DFT results

1. single Mo adatom on the Cu(100) surface whose outermost layer is one-quarter Pd: transition-state theory on r2SCAN+rVV10 (remark: not checked against measurements; the added element's arrangement is assumed; the prefactor is assumed, and may be tenfold off) surface exchange rate per path for the adatom at 25 °C 0.054 s⁻¹, surface exchange rate per path for the adatom at 100 °C 31 s⁻¹, surface exchange rate per path for the adatom at 250 °C 43000 s⁻¹, surface exchange rate per path for the adatom at 400 °C 2.4e+06 s⁻¹
2. a single W adatom on W(110) with Ni in a quarter of its top layer: transition-state theory on r2SCAN+rVV10 (remark: not checked against measurements; the added element's arrangement is assumed; the prefactor is assumed, and may be tenfold off) surface exchange rate per path for the adatom at 25 °C 6.5e-16 s⁻¹, surface exchange rate per path for the adatom at 100 °C 2.3e-10 s⁻¹, surface exchange rate per path for the adatom at 250 °C 0.00049 s⁻¹, surface exchange rate per path for the adatom at 400 °C 1.6 s⁻¹